DFT results

- LaCoGe (space group P4/nmm, tetragonal): DFT (r2SCAN) elastic shear modulus 33 GPa, modulus of elasticity 84 GPa
- Mn2CuBe3 (space group P6_3/mmc, hexagonal): DFT (r2SCAN) elastic shear modulus 114 GPa, modulus of elasticity 258 GPa